| Crystal | Case | Functional | Remark | Initial-state contribution to the Ga 1s binding energy shift from the average over Ga atoms in the defect-free film [eV] | Initial-state Ga 1s core-level shift (CLS) from the same atom's binding energy in the pristine structure [eV] |
|---|---|---|---|---|---|
| amorphous InGaZnO4 (cooled at 3 K/ps) | Ga atom (with a share of the trapped electrons; neighbours O at 1.90, 1.98 and 1.98 Å; nearest metal Zn at 2.42 Å; 1.75 Å from the defect) at an O vacancy with one H 2.2 Å away (charge -1; as H on metal; the missing O was bonded to 1 In, 1 Ga and 2 Zn; the metals nearest to the vacant site are Ga at 1.7 Å, Zn at 1.8 Å, Zn at 2.3 Å, In at 2.4 Å and Zn at 2.9 Å) | r2SCAN | not checked against measurements; a learned potential made the glass; metals trap two of the electrons, and in HSE06 such forms are almost never as stable as charge +1; without the cell's charged background, about 0.2 eV higher per unit of positive charge; with the core hole its sign may differ | 0.22 | 0.06 |